Q: What does PBE give for Li2Ca2SbAs (Pmm2) (+1.2% uniaxial deformation along [100])?
A: The cell parameter a is 4.242 Å, the unit-cell parameter b is 4.437 Å, the c lattice constant is 7.681 Å, the ρ is 3.339 g/cm^3, the mean nearest-neighbour distance is 2.753 Å and the shortest center-to-vertex distance in the Ca coordination polyhedron is 3.204 Å.

Task: estimate the PBE result for the Na-Ag-Tl compound Na4AgTl3 (P-4m2).
Answer: cell parameter a 5.281 Å, c lattice constant 7.557 Å, ρ 6.404 g/cm^3 and mean nearest-neighbour distance 3.218 Å

Task: estimate the PBE+D3(BJ) result for BiVS4 (P2/m) (+1% biaxial strain in the (100) plane).
Answer: cell parameter a 5.217 Å, unit-cell parameter b 3.543 Å, c lattice constant 6.651 Å, ρ 5.253 g/cm^3, mean nearest-neighbour distance 2.424 Å and shortest center-to-vertex distance in the S coordination polyhedron 2.333 Å

Q: What does PBE+U give for the Eu-Cu-Ga compound Eu2Cu3Ga5 (P-4m2)?
A: The cell parameter a is 4.358 Å and the c lattice constant is 10.29 Å.

Task: estimate the PBEsol result for ZnSiN2 (P3m1).
Answer: cell parameter a 3.044 Å, c lattice constant 5.210 Å, ρ 4.826 g/cm^3, mean nearest-neighbour distance 1.781 Å, shortest center-to-vertex distance in the Zn coordination polyhedron 1.938 Å and largest Zn–ligand distance in the first coordination shell 2.083 Å

Task: estimate the r2SCAN result for Si7Ge3Sn4 (R3m) (at p = 1.5 GPa).
Answer: cell parameter a 4.057 Å, c lattice constant 70.69 Å, ρ 4.397 g/cm^3 and mean nearest-neighbour distance 2.455 Å

Q: What does PBE give for the Ba-Fe-Cu-Bi compound Ba4Fe2CuBi8 (I-42m)?
A: The cell parameter a is 6.601 Å and the c lattice constant is 23.16 Å.

Task: estimate the r2SCAN result for the titanium molybdenum vanadium nitride TiMoVN3 (Imm2) (at p = 6 GPa).
Answer: cell parameter a 2.935 Å, unit-cell parameter b 4.192 Å, c lattice constant 9.061 Å, ρ 7.053 g/cm^3, mean nearest-neighbour distance 2.056 Å and shortest center-to-vertex distance in the Ti coordination polyhedron 2.049 Å

Q: What does PBE give for In2Ga2SeTe3 (Fmm2) (+4.5% uniaxial strain along [010])?
A: The cell parameter a is 6.678 Å, the unit-cell parameter b is 12.50 Å, the ρ is 5.538 g/cm^3, the mean nearest-neighbour distance is 2.764 Å, the shortest center-to-vertex distance in the Te coordination polyhedron is 2.681 Å and the largest Te–ligand distance in the first coordination shell is 2.687 Å.

Q: What does rev-vdW-DF2 give for Ge8SSe7 (Pm) (+1.2% biaxial strain in the (001) plane)?
A: The cell parameter a is 4.445 Å, the unit-cell parameter b is 7.821 Å, the c lattice constant is 10.93 Å, the ρ is 5.095 g/cm^3, the mean nearest-neighbour distance is 2.556 Å and the shortest center-to-vertex distance in the S coordination polyhedron is 2.447 Å.

Q: What does PBE+U give for In2Al2V2O9 (Pbam)?
A: The cell parameter a is 7.696 Å, the unit-cell parameter b is 7.729 Å and the c lattice constant is 6.122 Å.

Q: What does PBE+D3(BJ) give for NbMo3S8 (P-6m2) (-1.5% biaxial strain in the (0001) plane)?
A: The cell parameter a is 3.137 Å, the c lattice constant is 24.09 Å, the ρ is 5.153 g/cm^3, the mean nearest-neighbour distance is 2.405 Å, the shortest center-to-vertex distance in the Nb coordination polyhedron is 2.432 Å and the largest Nb–ligand distance in the first coordination shell is 2.432 Å.